With r2SCAN ΔSCF on r2SCAN+rVV10 geometries, we obtain for a surface Ga atom (bonded to 3 N, and to O of the adsorbate; level with the adsorbate-free surface's top heavy atom; Ga-N 1.85 to 1.98 Å, Ga-adsorbate O 1.89 Å) beside reacted hexafluoroacetylacetone (enol) (split into C5HF6O2 (on Ga and N) and H (on N)) on bare GaN(10-10) (coverage 1.01 per nm²) (remark: its lab check passed, but had no case like this; its calibration, in a metal, may not carry over; other products may be lower) a core-level Ga 2p3/2 binding energy (from the vacuum level of the adsorbate-free surface, calibrated to one measured line) of 1121.60 eV.